Simulation summary

According to HSE, the Mn–Sc complex (Mn_{Ga}–Sc_{Ga}) in wurtzite gallium(III) nitride in P6_3mc (charge +2, spin 1, about Cs symmetry, nucleus: Mn with 4 N at 1.78 to 1.81 Å, part of the defect and with the most spin) (remark: transition-metal guests' couplings missed their lab check; the orbital term is left out, and may be large) has a smallest-magnitude principal value of the ⁵⁵Mn hyperfine tensor of -64.5 MHz, a ⁵⁵Mn principal hyperfine coupling constant of intermediate magnitude of -68.8 MHz, an A(⁵⁵Mn) principal value of largest magnitude of -84.8 MHz and a core-polarization contribution to the ⁵⁵Mn isotropic hyperfine constant of -270 MHz.